Q: What does GW (G0W0 from LDA) give for Ba2CsPI2 (#187) (constrained to the CsBa2PBr2 lattice)?
A: The theoretical bandgap is 2.0 eV.